Computed values

When a gain peak (mostly the S-H stretch of weakly hydrogen-bonded SH bonded to Mo) in the infrared difference spectrum (after less before, reacting groups only, field normal to the surface, 20 cm-1 line width) of the step O-MoOCl3* + H2S → O-MoOCl2(SH)* + HCl (earlier: MoOCl4 binds at O-H and loses Cl as HCl) on hydroxylated α-cristobalite SiO2(101) (single silanols, 4.9 OH/nm²) (simulation cell of 1.6 nm²) is calculated with r2SCAN+rVV10 (remark: such values missed their lab check in r2SCAN+rVV10; the product may have lower forms), the harmonic wavenumber is 2625 cm-1.